First-principles data

* tetragonal TaW3V4Ge4 [I4mm]: MACE-MPA-0 (machine-learned potential) (remark: doubtful: the cell and its end members may not have kept one structure) energy of mixing from TaVGe and WVGe in the P4/nmm structure 9.155 meV/atom